DFT results

formula & space group & system & theory & result \\
\hline
MnPt5 & Cmmm & +2% biaxial strain in the (010) plane, other dimensions held & PET-OMat-S (machine-learned potential) & lowest zone-center optical phonon frequency (negative if imaginary) 82.15 1/cm \\
Al₂GaIn₂Sb₅ & Imm2, orthorhombic & - & PET-OMat-S (machine-learned potential) & lowest zone-center optical phonon frequency (negative if imaginary) 37.94 1/cm \\
caesium hexachloroniobate(V) & R3̄, rhombohedral & - & DFT-HSE06 & lowest zone-center optical phonon frequency (negative if imaginary) 23.47 1/cm \\
half-Heusler BiHfIr & F4̄3m, cubic & - & N12 & lowest zone-center optical phonon frequency (negative if imaginary) 143.5 1/cm \\
Au₂LaSi₂ & I4/mmm, tetragonal & - & vdW-DF2 & lowest zone-center optical phonon frequency (negative if imaginary) 38.67 1/cm \\
CaCd2Al2Se6 & P1 & - & DFT-r2SCAN & lowest zone-center optical phonon frequency (negative if imaginary) 39.95 1/cm; orientationally averaged electronic relative permittivity εr,∞ 5.154; orientationally averaged refractive index in the long-wavelength limit 2.270 \\
Al₂GaInP₄ & P4̄2m, tetragonal & +2.4% uniaxial strain along [001] & GFN1-xTB (tight binding) & lowest zone-center optical phonon frequency (negative if imaginary) 71.75 1/cm \\
HfN₂Pt₂Zr₃ & P3m1, trigonal & - & DFT-PBEsol & lowest zone-center optical phonon frequency (negative if imaginary) 56.52 1/cm \\
CsFH₂Sr & P4/mmm, tetragonal & +3% biaxial strain in the (001) plane & DFT-r2SCAN & lowest zone-center optical phonon frequency (negative if imaginary) 24.90 1/cm; orientationally averaged electronic relative permittivity εr,∞ 2.690; orientationally averaged refractive index in the long-wavelength limit 1.640; birefringence (ne − no) -0.020 \\
MgSSe₂Zn₂ & Cm, monoclinic & - & PET-MAD-S 1.6 (machine-learned potential) & lowest zone-center optical phonon frequency (negative if imaginary) 74.39 1/cm; orientation-averaged phonon thermal conductivity at 300 K 13.02 W/m-K; mean κ_lat of the monoisotopic crystal at T = 300 K 13.68 W/m-K \\
AlRu₂Sc₃ & P4/mmm, tetragonal & - & SG4 & lowest zone-center optical phonon frequency (negative if imaginary) 112.6 1/cm \\
Ga₃InS₂Te₂ & P3m1, trigonal & at 6 GPa & rVV10 & lowest zone-center optical phonon frequency (negative if imaginary) 32.26 1/cm \\
Ag2PtF6 & R-3 & - & DFT-PBEsol & lowest zone-center optical phonon frequency (negative if imaginary) 32.28 1/cm; orientationally averaged electronic relative permittivity εr,∞ 3.362; orientationally averaged refractive index in the long-wavelength limit 1.833; birefringence (ne − no) -0.218 \\
CuGdGe₂Mn & I4̄m2, tetragonal & -2.4% biaxial strain in the (100) plane & DFT-PBEsol & lowest zone-center optical phonon frequency (negative if imaginary) 104.0 1/cm \\
zinc telluride & P6₃mc, hexagonal & at 1 GPa & CHGNet 0.3.0+D3(BJ) (machine-learned potential) & lowest zone-center optical phonon frequency (negative if imaginary) 14.70 1/cm \\
In3Al2AsSb4 & R3m & - & DFT-PBEsol & lowest zone-center optical phonon frequency (negative if imaginary) 26.74 1/cm \\